Compound	Symmetry	Case	Functional	Remark	Result
trigonal CsF6LaPb	P3, no. 143	-	TASK	-	hole mass (harmonic mean over directions) 3.584 m_e
Sc2InGa3N6	P-3m1	-	GGA-PBEsol	-	calculated smallest direct gap 1.676 eV
2H-SnS2	P-3m1	-	r2SCAN+rVV10	-	volume 23.0 Å³ per atom
rhombohedral AuBa2Si	R3m, no. 160	-	GGA-PBEsol	without LO-TO splitting	top optical phonon 237 cm⁻¹
Co2Ni3Ag	P4/mmm	+1.5% biaxial strain in the (001) plane	r2SCAN+SOC	-	calculated band gap 0.00 eV
orthorhombic Cs2PdSe2	Immm, no. 71	-	HSE	-	calculated smallest direct gap 2.362 eV
trigonal AgI6K2La	P-3m1, no. 164	-	GGA-PBEsol	-	mean electron mass 0.76 electron masses
tetragonal HfRu6Ta	P4/mmm, no. 123	-	GGA-PBEsol	-	elastic constant C33 373.7 GPa; elastic constant C44 151.1 GPa; Poisson's ratio (Hill average) 0.319; longitudinal speed of sound in a polycrystal 5.593 km/s; transverse speed of sound in a polycrystal 2.882 km/s; elastic Debye temperature 393.2 K